PW6B95-D3(BJ)//ωB97X-D3(BJ) predicts that the gas-phase ligand exchange TaH3Cp2 + Al(CH3)3 → TaH3(CH3)Cp + Al(CH3)2Cp (remark: not checked against measurements) has a ΔH_rxn at 298 K of 191.4 kJ mol⁻¹.
DFT-HSE06 gives a nearest-neighbor Ga_Zr–F_i pair in monoclinic ZrO2 (charge -1, spin 1/2, about C1 symmetry, nucleus: Zr with 7 O at 2.09 to 2.29 Å and 1 F at 2.15 Å, 2.22 Å from the atom with the most spin) (remark: this charge is never the stable one; the isotropic part lacks core polarization) a Zr-91 spin-dipolar hyperfine constant A_dip (A∥ = A_iso + 2A_dip) of 0.76 MHz.
optB86b-vdW on r2SCAN geometries gives titanium impurity atoms dissolved in ZrC (Fm-3m) (rich limits set by the pure elements or spontaneous vacancies, ignoring other compounds) (remark: not checked against measurements) an equilibrium interstitial diffusion activation energy Q in the Zr-rich limit, measured from its lowest-energy site of 7.97 eV and an equilibrium interstitial diffusion activation energy Q in the C-rich limit, measured from its lowest-energy site of 9.16 eV.
DFT-r2SCAN gives As on N's site next to B on Ga's site in wurtzite GaN (P63mc) (charge +1, Cs symmetry, local vibrational mode: the highest of 7) a ν_harm of 816 cm-1, a harmonic vibrational frequency with the defect's ¹¹B replaced by ¹⁰B of 839 cm-1 and a harmonic LVM frequency for ¹⁵N instead of ¹⁴N at one nitrogen located 1.57 Å from the defect boron of 812 cm-1.
DFT-r2SCAN predicts that an additional Br atom in a-Ti37Al27C36 (mean over cells, most stable site half filled in equilibrium with ideal Br2 gas) (remark: not checked against measurements; a most stable site has a host atom moved to another place, and a lower one may have been missed; a site's energy may be too low, if the glass itself settled; the glass itself settled at a site, which makes this unsure; a learned potential made the glass) has a lg(p_gas/bar) at 25 °C of 5.9, a lg(p_gas/bar) at 100 °C of 6.6 and a lg(p_gas/bar) at 400 °C of 7.6.
r2SCAN+rVV10 on rescaled r2SCAN geometries predicts that P at a vacancy trap site in W (Pm-3n) (the lowest of the inequivalent W sites, vacancies in equilibrium, under 1 bar each of PH3 and H2, if no compound forms) (remark: not checked against measurements) has a log10 of the equilibrium concentration of dissolved P in atoms per host atom at 100 °C of -9.1 and a log10 of the equilibrium concentration of dissolved P in atoms per host atom at 400 °C of -4.3.
HSE06 on r2SCAN+rVV10 geometries gives Hf0.5Zr0.5O2 + 6.25 at.% Ba (cation basis), orthorhombic Pbca, antipolar, with 3.12% of O sites empty to balance the dopant charge (clamped to the polar phase's (111) plane at +2% biaxial strain, in its own lowest orientation, one quasi-random Hf15Zr15Ba2O62 cell) (remark: not checked against measurements; the polar phase is strongly distorted) an offset of the highest occupied level from that of the polar Pca2_1 film, aligned at the anions of -0.21 eV and a CBM relative to the polar Pca21 film's CBM, anion-aligned of -0.04 eV.
LAK on r2SCAN geometries gives an O atom (bonded to 3 In at 2.03 to 2.16 Å) in amorphous In-Ga-Zn oxide (In:Ga:Zn = 10:1:1) (defect-free, quenched sample 6) (remark: such values missed their lab check; a learned potential made the glass) an oxygen-17 quadrupolar coupling C_Q of 3.94 MHz.
DFT-r2SCAN gives a Si3≡Si• dangling bond near the SiO2/Si(001) interface (0.7 Å into the Si from interface 2, total charge -1, reaction: Si-H + H in a bond of the channel → bare Si + H2) (remark: one path at one site in one model; the bonds that change differ from those named; the same calculation in HSE06 missed its lab check) an energy of the initial state relative to the neutral dangling bond alone, H2 in the gas and an electron at the conduction edge of Si of 0.00 eV, an energy of the transition state relative to the neutral dangling bond alone, H2 in the gas and an electron at the conduction edge of Si of 0.78 eV and an energy of the final state relative to the neutral dangling bond alone, H2 in the gas and an electron at the conduction edge of Si of -0.18 eV.
r2SCAN ΔSCF on r2SCAN+rVV10 geometries predicts that an Al atom (in C2H6Al; bonded to 2 C, and to Cl of the surface) of reacted AlMe3 (split into C2H6AlCl (with Cl from the slab, with no bond to the surface) and CH3 (on Si)) on (101) facet of SiO2 in the α-cristobalite phase capped with 4.9 Cl per nm² (coverage 0.61 per nm²) (remark: its lab check passed, but had no case like this; its calibration, in a metal, may not carry over; other products may be lower) has an Al 2p3/2 binding energy (referenced to the vacuum level of the adsorbate-free surface, calibrated to one measured line) of 79.37 eV.
LAK on r2SCAN geometries gives an O atom (bonded to 3 In and 1 Zn; 3.81 Å from the defect) at an O vacancy with one H 2.5 Å away (charge -1; as H on metal; the missing O was bonded to 4 In; the metals nearest to the vacant site are In at 1.9 Å, In at 2.0 Å, In at 2.5 Å, In at 2.7 Å and Ga at 3.6 Å) in a-InGaZnO4 at a low density of 5.53 g/cm³ (remark: such values missed their lab check; a learned potential made the glass; metals trap two of the electrons, and in HSE06 such forms are almost never as stable as charge +1; includes a lasting rearrangement of the glass) an oxygen-17 quadrupolar coupling C_Q of 0.97 MHz.
HSE06 on r2SCAN geometries predicts that B interstitial at the Lomer dislocation in C (Fd-3m) (Burgers vector 1/2⟨110⟩, line along ⟨110⟩, glide plane (001), core structure: 5/7 ring, one defect per 10.1 Å of line) (remark: not checked against measurements; the crystal between the cell's cores is strongly sheared) has a 0/-1 charge-state transition energy in the bulk crystal, away from the dislocation, referenced to the bulk valence band edge of 2.49 eV and a -1/-2 charge-state transition energy in the bulk crystal, away from the dislocation, referenced to the bulk valence band edge of 5.09 eV.
RPBE//rev-vdW-DF2 gives O adatom on the Rh(111) surface with an initial F areal density of 9.9 nm⁻² (1.01 nm² cell) (remark: the same calculation in rev-vdW-DF2 missed its lab check on clean surfaces) a formation energy referenced to gas-phase H2O and H2 of 1.29 eV and a change in adsorbate binding energy from the clean surface (positive = weakened, negative = strengthened) of 0.68 eV.
harmonic transition-state theory on r2SCAN+rVV10//rev-vdW-DF2 predicts that the surface step CHCHCHCHCH* + O* → CHCHCCHCH* + OH* on the (100) face of iridium (remark: the same calculation in rev-vdW-DF2 missed its lab check on barriers; a lower path, on which other bonds change too, may exist) has a common logarithm of the rate constant of the forward reaction in s⁻¹ per site, at 200 °C and unit coverages of -0.3, a common logarithm of the rate constant of the forward reaction in s⁻¹ per site, at 300 °C and unit coverages of 2.0, a common logarithm of the rate constant of the forward reaction in s⁻¹ per site, at 400 °C and unit coverages of 3.6 and a common logarithm of the rate constant of the back reaction in s⁻¹ per site, at 300 °C and unit coverages of -7.4.
DFT-r2SCAN predicts that interstitial H in Ta (P42/mnm) (another low site, H next to 4 Ta, 1.93 Å from the nearest ideal Ta site) (remark: rough, from a coarse k-mesh) has a trace of the relaxation volume tensor of 2.0 Å³.
PBEsol ΔSCF on r2SCAN+rVV10 geometries predicts that an O atom (in C9H21O3Ti; bonded to C and Ti; one of 2 alike) of the adsorbed product of the step O-H* + Ti(OiPr)4 → O-Ti(OiPr)3* + iPrOH on hydroxylated (001) face of monoclinic-phase HfO2 bearing 7.6 bridging OH groups per square nanometer (coverage 0.95 per nm²) (remark: not checked against measurements; the product may have lower forms) has an O 1s core-level shift (CLS) vs. O bonded to C and Ti in gas-phase Ti(OiPr)4 of -0.46 eV.